TaVAu4Ni2 (C222); PBEsol+DMFT; largest persistent d-electron local moment in the paramagnet: 2.548 Bohr magnetons; instantaneous d-shell moment (maximum over sites): 2.954 Bohr magnetons